{"formula": "fluorinated bixbyite-type Y2O3(111) with 3.1 F atoms/nm² in bridge sites", "case": "surface Y atom (bonded to 5 O, and to 2 O of the adsorbate; 1.4 Å below the adsorbate-free surface's top heavy atom) beside reacted hexafluoroacetylacetone (enol) (split into C5HF6O2 (on Y) and H (on O)), adsorption density 0.52 nm⁻²", "xc": "HSE06 ΔSCF on r²SCAN+rVV10 geometries", "remark": "its lab check passed, but had no case like this; other products may be lower; less sure for a transition metal in a compound", "ΔEB(Y 3d5/2) relative to the substrate line [eV]": 0.58}